DFT results

CHC(C)NCCHN* → CHC(C)N* + CCHN* on Co/Si-terminated CoSi2(110) was studied in optB88-vdW//rev-vdW-DF2 (remark: not checked against measurements), where its energy of reaction with all species adsorbed separately equals -1.17 eV. Within r²SCAN+rVV10, wurtzite AlN doped with O (6.25% of anion sites), charge-compensated by cation vacancies (2.08% of cation sites) ((0001) film at -3% biaxial strain, Al47N45O3 cell, lowest unconstrained path found for polarization reversal in 48 formula units) is found to have a volume per cation at the transition state of 20.19 Å³, a lattice parameter ratio c/a of the transition-state structure of 1.709 and a calculated bandgap energy (at the transition state) of 4.0 eV. atomic bromine (one atom) on free-standing pristine ML 1H-MoS2 was studied in rev-vdW-DF2 on r²SCAN+rVV10 geometries (remark: r2SCAN+rVV10 missed the one such barrier measured; bonds of the sheet break open; new bonds form within the sheet; the top may be in a higher spin state; the atom probably desorbs more easily than it passes; partly strain, at r2SCAN+rVV10's lattice constant), where its energy barrier for passing through the sheet from the landing site equals 8.28 eV. the breaking of the Ga-N bond in a cluster model of GaN, GaF2(H2O)-NHGa(OH)2(H2O), on reaction with HF2⁻ in the aqueous phase (3 additional explicit water molecules, 1 M etchant, pathway in which the metal first binds the incoming group) was studied in LC-ωPBE-D3(BJ)/SMD//B3LYP-D4 (remark: this method missed its lab check; rough, as its top isn't a saddle; the metal has fewer neighbors than in many solids, so may react far more easily than its film; the metal may hold too few waters; ωB97M-V's barriers on metals are below measured ones; forms with a further bridge, which can be much lower, were left out), where its activation free energy at 25 °C (largest rise from the reactants or any earlier minimum) equals 60.6 kJ/mol and its log10 of the Eyring rate constant per bond (s⁻¹) at 25 °C and 1 M etchant equals 2.2.